{"compound": "glassy InGaZnO4", "system": "O atom (bonded to 3 Ga; 2.81 Å from the defect) at interstitial H (charge -1; as a hydroxyl; nearest metals Zn at 2.4 Å, Ga at 2.5 Å, Ga at 2.5 Å, In at 2.7 Å and Zn at 3.2 Å)", "method": "LAK on r2SCAN geometries", "remark": "such values missed their lab check; a learned potential made the glass; metals trap two of the electrons, and in HSE06 such forms are almost never as stable as charge +1; includes a lasting rearrangement of the glass", "quadrupole coupling C_Q of ¹⁷O [MHz]": 4.36}